First-principles data

1. trigonal ZrGe2O6 (P-31m, #162): perturbation theory (r2SCAN) electronic permittivity, as AMSET was given it 4.3
2. kesterite Ag2ZnSnTe4: HSE06 calculated band gap 0.84 eV
3. trigonal TlHfSe2 (P-3m1, #164): r2SCAN+rVV10 shear modulus 21 GPa, Young's modulus 55 GPa
4. monoclinic Ba2YFeO5 (P21/c, #14): r2SCAN+U formation energy -2.95 eV/atom